Calculated properties

When a step kink (step edge ∥ [010]) on the (100) surface of NTi (Fm-3m) (unreconstructed, from the vicinal (13 -1 3) surface with kinks 6.3 Å apart and terraces 9.1 Å wide, the sort of kink that has 0.5 fewer N atoms than the crystal and its terraces would have, mean over the Ti atoms with 5 neighbours within 2.53 Å) is calculated with GGA-PBEsol, the outward displacement from the bulk position normal to the vicinal surface is -0.12 Å, the average bond length change relative to bulk is -1.5 % and the mean energy of the filled d states (E_F set to zero) is -3.53 eV.